Computed values

[r²SCAN] PtPb (space group P63/mmc), (11-20) surface: work function = 4.3 eV
[isotropic Eliashberg theory in r2SCAN] Nd8Th (space group I4/mmm, No. 139): superconducting temperature by isotropic Eliashberg theory = 5.1 K
[isotropic Eliashberg theory in PBEsol] Ti3SiC2 (space group P63/mmc): superconducting temperature by isotropic Eliashberg theory = 0.0 K
[HSE] (PH4)Cl·3HF (space group P1, No. 1): computed least direct gap = 6.99 eV
[r²SCAN] ScTi2O4N (space group Cmcm, No. 63): shear modulus = 82.2 GPa, Young's modulus = 216 GPa
[r²SCAN] SrSc4O6 (space group C2/m): magnetic moment = 0.0 μB per atom
[r2SCAN+rVV10] AgCuZnAlSe4 (space group I-4, No. 82): least plasma energy over polarisations = 1.88 eV, ratio of the second-greatest to the greatest of the three principal plasma energies = 1, share of sunlight that a flat surface absorbs = 73 %, transmittance of daylight through a film 10 nm thick = 88 %, plasmonic quality −ε1/ε2 at 1064 nm = 0.57, reflectance at 1064 nm = 46 %
[r²SCAN] InO (space group I4/mmm): computed least direct gap = 1.07 eV
[HSE06+D3] CsAgCdTeSe (space group Pnma, No. 62): volume = 29 Å³ per atom
[r²SCAN] ordered Ta1.5Nb1.5Sn (space group Amm2, No. 38): density = 11.78 g/cm³, energy above competing phases = 39 meV/atom, cohesive energy = 6.33 eV/atom, states at Fermi level = 0.60 per eV per atom
[phonons alone in r2SCAN, at 300 K] Dy2Pd2Pb (space group P4/mbm, No. 127): mean free path of electrons at 300 K in r2SCAN = 6.3 nm
[r2SCAN+rVV10] CsPbF3 (cesium lead fluoride) (space group Amm2, No. 38): magnetic moment = 0.0 μB per atom
[r2SCAN+rVV10] Y3Bi2Te3 (space group P4/nmm, No. 129): density = 7.42 g/cm³, energy above competing phases = 32 meV/atom, cohesive energy = 4.52 eV/atom, states at Fermi level = 0.29 per eV per atom
[DFT-LDA] AcSn3 (space group Pm-3m, No. 221), (331) surface: work function = 3.7 eV
[r2SCAN+rVV10] Ba8AgP5 (space group P222_1, No. 17), temperature: 300: lattice thermal conductivity in its best direction at 300 K by the Boltzmann equation in r2SCAN = 0.98 W/(m K), mean lattice thermal conductivity with one isotope of each element at 300 K by the Boltzmann equation in r2SCAN = 0.97 W/(m K), share of the heat-carrying phonons' scattering that is by four-phonon collisions at 300 K by the Boltzmann equation in r2SCAN = 8.0 %, free path beyond which half of the heat is carried at 300 K by the Boltzmann equation in r2SCAN = 24.5 nm, lattice thermal conductivity along a at 300 K by the Boltzmann equation in r2SCAN = 0.92 W/(m K), lattice thermal conductivity along b at 300 K by the Boltzmann equation in r2SCAN = 0.98 W/(m K)
[r²SCAN] LiBaYMg2Ag2Sb4 (space group P21/m): volume = 27 Å³ per atom